bare (0001)-oriented ruthenium surface, C atom (in CO; bonded to O, and to Ru of the surface; one of 2 alike) of the adsorbed product of the step W(CO)5* → W(CO)4* + CO* (earlier: W(CO)6 dissociates at its bond to CO), areal coverage of 0.99 per square nanometer by r2SCAN on r2SCAN+rVV10 geometries (remark: the product may have lower forms) -> ground-state q_Bader(C) 0.91 e, C Bader charge (core-hole state, incl. hole charge) 0.26 e, increase in the adsorbate's Bader electron population with the core hole (an overestimate of the charge transfer) 1.11, range (max − min) of C 1s shifts over like atoms in the initial-state approximation 0.09 eV
gaseous bis(acetylacetonato)zinc (Zn(acac)2), C atom (bonded to 3 H and C; one of 4 alike), molecule in isolation by r2SCAN on r2SCAN+rVV10 geometries -> ground-state q_Bader(C) 0.02 e, C Bader charge (core-hole state, incl. hole charge) -1.14 e
α-cristobalite SiO2(101) surface with 4.9 single silanol groups per nm², C atom (in C7H12HfNO2; bonded to 3 H and N; one of 2 alike) of the adsorbed product of the step O-Hf(C5H5)(NMe2)2* + H2O2 → O-Hf(C5H5)(NMe2)(OOH)* + HNMe2 (earlier: HfCp(NMe2)3 binds at O-H and loses NMe2 as HNMe2), areal coverage of 0.61 per square nanometer by r2SCAN on r2SCAN+rVV10 geometries (remark: the product may have lower forms) -> ground-state q_Bader(C) 0.29 e, C Bader charge (core-hole state, incl. hole charge) -0.77 e, increase in the adsorbate's Bader electron population with the core hole (an overestimate of the charge transfer) 0.10, range (max − min) of C 1s shifts over like atoms in the initial-state approximation 0.20 eV
bare amorphous InGaZnO4, C atom (bonded to O and Co; C-O 1.16 Å, C-Co 1.72 Å) of intact adsorbed dicobalt hexacarbonyl tert-butylacetylene, coverage 0.86 per nm² by r2SCAN on r2SCAN+rVV10 geometries (remark: one small patch, and a learned potential made the glass) -> ground-state q_Bader(C) 0.99 e
bare InP(110) surface, C atom (bonded to 3 H and C) of intact adsorbed EtOH, areal coverage of 0.68 per square nanometer by r2SCAN on r2SCAN+rVV10 geometries -> ground-state q_Bader(C) 0.03 e, C Bader charge (core-hole state, incl. hole charge) -1.12 e, increase in the adsorbate's Bader electron population with the core hole (an overestimate of the charge transfer) 0.11
H-covered Si(100)-p(2×1) with all dimers doubly occupied (one H per dimer Si), C atom (in C5H5Mg; bonded to H, 2 C and Mg; one of 5 alike) of the adsorbed product of the step Si-H* + MgCp2 → Si-Mg(C5H5)* + CpH, areal coverage of 0.85 per square nanometer by r2SCAN on r2SCAN+rVV10 geometries (remark: the product may have lower forms) -> ground-state q_Bader(C) -0.19 e, C Bader charge (core-hole state, incl. hole charge) -1.26 e, increase in the adsorbate's Bader electron population with the core hole (an overestimate of the charge transfer) 0.18
bare AlN(10-10) surface, C atom (bonded to H, N and C; one of 2 alike) of intact adsorbed pyridine, areal coverage of 1.08 per square nanometer by r2SCAN on r2SCAN+rVV10 geometries -> ground-state q_Bader(C) 0.45 e, range (max − min) of C 1s shifts over like atoms in the initial-state approximation 0.11 eV
gaseous bis(ethylcyclopentadienyl)ruthenium (Ru(EtCp)2), C atom (bonded to 3 C and Ru; one of 2 alike), molecule in isolation by r2SCAN on r2SCAN+rVV10 geometries -> ground-state q_Bader(C) -0.14 e, C Bader charge (core-hole state, incl. hole charge) -1.19 e
4H-SiC (space group P63mc), B on Si's site, 4H polytype, charge -1, on the Si site with 4 C at 1.89 to 1.90 Å by r²SCAN -> average partial charge from Bader analysis of 4 carbon atoms 1.8 Å away from the defect center -2.59 e, average partial charge from Bader analysis of 12 silicon atoms 3.0 Å away from the defect center 2.71 e
bare TiN(100), C atom (bonded to H, C and N; 4.3 Å above the adsorbate-free surface's top heavy atom) of intact adsorbed imidazole, coverage 0.86 per nm² by r2SCAN on r2SCAN+rVV10 geometries -> ground-state q_Bader(C) 0.19 e
pristine (001) facet of m-HfO2, C atom (bonded to 2 C and O) of intact adsorbed acetylacetone (enol), areal coverage of 0.95 per square nanometer by r2SCAN on r2SCAN+rVV10 geometries (remark: the surface is metastable, as it has a lower form; at best metastable, as a reacted form is lower; a bond of the surface opens) -> ground-state q_Bader(C) 0.38 e, C Bader charge (core-hole state, incl. hole charge) -0.59 e, increase in the adsorbate's Bader electron population with the core hole (an overestimate of the charge transfer) 0.22
bare Rh(111), C atom (in CHO2; bonded to 2 O, and to Rh of the surface) of reacted HCOOH (split into CHO2 (on Rh) and H (on Rh)), coverage 1.01 per nm² by r2SCAN on r2SCAN+rVV10 geometries (remark: other products may be lower) -> ground-state q_Bader(C) 1.41 e, C Bader charge (core-hole state, incl. hole charge) 0.42 e, increase in the adsorbate's Bader electron population with the core hole (an overestimate of the charge transfer) 0.98
pristine hexagonal La2O3(0001), C atom (in C2H3O2; bonded to 3 H and C) of reacted acetic acid (split into C2H3O2 (on La) and H (on O)), areal coverage of 0.83 per square nanometer by r2SCAN on r2SCAN+rVV10 geometries (remark: other products may be lower; a little less sure, as it converged slowly) -> C Bader charge (core-hole state, incl. hole charge) -1.10 e, increase in the adsorbate's Bader electron population with the core hole (an overestimate of the charge transfer) 0.12
clean NiSi(010) surface (indexed in Pnma with b as the shortest axis), C atom (in C5H5Mg; bonded to H, 2 C and Mg; one of 5 alike) of reacted MgCp2 (split into C5H5Mg (on Ni) and C5H5 (on Ni and Si)), areal coverage of 0.89 per square nanometer by r2SCAN on r2SCAN+rVV10 geometries (remark: the thin slab distorts; the surface is metastable, as it has a lower form; other products may be lower) -> ground-state q_Bader(C) -0.21 e, range (max − min) of C 1s shifts over like atoms in the initial-state approximation 0.06 eV
hydrogen-passivated Si0.5Ge0.5(100)-2×1 surface (one H on each dimer atom), C atom (in CH3; bonded to 3 H, and to Si of the surface) of reacted AlMe3 (split into C2H6Al (on Ge) and CH3 (on Si)), areal coverage of 0.82 per square nanometer by r2SCAN on r2SCAN+rVV10 geometries (remark: one random arrangement of the alloy; other products may be lower) -> ground-state q_Bader(C) -0.73 e, C Bader charge (core-hole state, incl. hole charge) -1.43 e, increase in the adsorbate's Bader electron population with the core hole (an overestimate of the charge transfer) 0.28
amorphous Al2O3 with 7.2 F per nm², C atom (bonded to H and 2 C; one of 5 alike) of intact adsorbed aniline, coverage 0.90 per nm² by r2SCAN on r2SCAN+rVV10 geometries (remark: one small patch, and a learned potential made the glass; the surface is metastable, as it has a lower form; a bond of the surface opens) -> ground-state q_Bader(C) -0.07 e, C Bader charge (core-hole state, incl. hole charge) -1.23 e, increase in the adsorbate's Bader electron population with the core hole (an overestimate of the charge transfer) 0.07, range (max − min) of C 1s shifts over like atoms in the initial-state approximation 0.19 eV
amorphous Si3N4 with 4.3 NH2 and 4.3 NH per nm², C atom (in C2H4; bonded to 2 H and C, and to N of the surface) of reacted C2H4 (inserted into a surface Si-N bond), coverage 0.86 per nm² by r2SCAN on r2SCAN+rVV10 geometries (remark: one small patch, and a learned potential made the glass; the surface is metastable, as it has a lower form; other products may be lower) -> ground-state q_Bader(C) 0.33 e, C Bader charge (core-hole state, incl. hole charge) -0.79 e, increase in the adsorbate's Bader electron population with the core hole (an overestimate of the charge transfer) 0.73
Cu (space group Fm-3m), interstitial C, most stable site, C next to 6 Cu by r²SCAN -> C Bader charge -0.90 e, V_Bader(C) 8.1 Å3
gaseous 1,3-diisopropyltriazene (Htriaz), C atom (bonded to 3 H and C; C-C 1.52 Å; one of 2 alike), molecule in isolation by r2SCAN on r2SCAN+rVV10 geometries -> ground-state q_Bader(C) -0.01 e, C Bader charge (core-hole state, incl. hole charge) -1.10 e
Mo(110)-(2×1) with 0.5 ML of O in threefold hollow sites, C atom (bonded to 2 H and 2 C; one of 2 alike) of intact adsorbed BuOH, areal coverage of 0.89 per square nanometer by r2SCAN on r2SCAN+rVV10 geometries -> ground-state q_Bader(C) 0.06 e, range (max − min) of C 1s shifts over like atoms in the initial-state approximation 0.26 eV
gaseous (1,3-cyclohexadiene)(methylcyclopentadienyl)iridium (Ir(MeCp)(chd)), C atom (bonded to H, 2 C and Ir; C-C 1.43 to 1.44 Å, C-Ir 2.11 Å; one of 2 alike), isolated molecule by r2SCAN on r2SCAN+rVV10 geometries -> ground-state q_Bader(C) -0.18 e, C Bader charge (core-hole state, incl. hole charge) -1.20 e
bare (0001)-oriented cobalt surface, C atom (in C4H10Al; bonded to 2 H, C and Al; C-C 1.53 Å, C-Al 1.98 Å) of reacted AlEt3 (split into C4H10Al (on Co) and C2H5 (on Co)), areal coverage of 1.19 per square nanometer by r2SCAN on r2SCAN+rVV10 geometries (remark: other products may be lower) -> ground-state q_Bader(C) -0.65 e
Ir(111), with a quarter layer of O in fcc hollows (2×2), C atom (in C4H10Al; bonded to 2 H, C and Al, and to Ir of the surface) of reacted AlEt3 (split into C4H10Al (on Ir and O) and C2H5 (on O)), coverage 0.98 per nm² by r2SCAN on r2SCAN+rVV10 geometries (remark: other products may be lower) -> ground-state q_Bader(C) -0.36 e, C Bader charge (core-hole state, incl. hole charge) -1.17 e, increase in the adsorbate's Bader electron population with the core hole (an overestimate of the charge transfer) 0.67
tetragonal Al3Ti (space group I4/mmm, tetragonal), migration of the C interstitial, at the energy maximum along the (001) in-plane migration path, 4 Al and 2 Ti around C by r²SCAN -> C Bader charge -2.78 e, V_Bader(C) 16.8 Å3
bare RuAl(110) surface, C atom (bonded to 3 H and Zn; one of 2 alike) of intact adsorbed ZnMe2, areal coverage of 1.00 per square nanometer by r2SCAN on r2SCAN+rVV10 geometries (remark: at best metastable, as a reacted form is lower) -> ground-state q_Bader(C) -0.41 e, C Bader charge (core-hole state, incl. hole charge) -1.21 e, increase in the adsorbate's Bader electron population with the core hole (an overestimate of the charge transfer) 0.54
c-BN, C–vacancy defect pair (CB–VB), charge -2, atom: C with 4 N at 1.39 to 1.57 Å, part of the defect by r²SCAN -> C Bader charge q (ground state) 1.22 e
gaseous triisopropylaluminium (Al(iPr)3), C atom (bonded to 3 H and C; one of 6 alike), isolated molecule by r2SCAN on r2SCAN+rVV10 geometries -> ground-state q_Bader(C) 0.01 e, C Bader charge (core-hole state, incl. hole charge) -1.10 e, range (max − min) of C 1s shifts over like atoms in the initial-state approximation 0.21 eV
bare MgO(100), C atom (in CHO2; bonded to H and 2 O) of reacted HCOOH (split into CHO2 (on Mg) and H (on O)), coverage 0.71 per nm² by r2SCAN on r2SCAN+rVV10 geometries (remark: other products may be lower) -> ground-state q_Bader(C) 1.69 e